First-principles data

Fm-3m HfN(100) on Im-3m Fe(100) by r2SCAN+rVV10 -> work per unit area to separate the interface into two free surfaces 2.24 J/m², minimum distance across the interface d$_{min}$ 2.14 Å, CPD -1.67 eV
trititanium aluminide (10-10)/manganese(II) fluoride (101) junction by r2SCAN+rVV10 (remark: this method failed a lab check: work of separation) -> work per unit area to separate the interface into two free surfaces 2.17 J/m²